transition-state theory on rev-vdW-DF2//r2SCAN+rVV10 predicts that trichloro(cyclopentadienyl)hafnium adsorbed on a full inhibitor layer of acetylacetone (enol) (bound by Hacac → C5H7O2* + ½ H2; 2.7 per nm²), less one molecule per cell, on Cu(111) (clean surface) (1.48 nm² supercell) (remark: not checked against measurements; the inhibitors move aside, over an unknown barrier; with estimated vibrations) has an Arrhenius activation energy Ea,des for desorption of the intact molecule, T = 250 °C of 0.61 eV, a log10 of the rate coefficient for molecular desorption in s⁻¹ at 150 °C of 10.9 and a log10 of the rate coefficient for molecular desorption in s⁻¹ at 250 °C of 12.3. rev-vdW-DF2//r2SCAN+rVV10 predicts that Br2 adsorbed on Si0.5Ge0.5(100)-(2×1), with one H on each dimer atom (coverage 0.82 per nm², reacted: split into Br (on Ge) and Br (on Si), 1 Br-Br bond opened) (remark: not checked against measurements; one random arrangement of the alloy; other products may be lower) has an energy of reactive adsorption from the gas phase, negative for exothermic adsorption of -2.50 eV.